First-principles data

Crystal, Space group, Functional, Undoped conductivity over relaxation time (300 K) [×10¹⁸ per Ω m s], Undoped conductivity over relaxation time (600 K) [×10¹⁸ per Ω m s], Undoped conductivity over relaxation time (900 K) [×10¹⁸ per Ω m s]
YAl3C3, P63/mmc, HSE06+SOC, 2e-05, 0.019, 0.24